Calculated properties

| crystal | symmetry | case | functional | magnetic moment [μB per atom] |
|---|---|---|---|---|
| FeLa$_{2}$LuO$_{6}$ | P4/mmm | under 5 GPa | r2SCAN meta-GGA | 0.30 |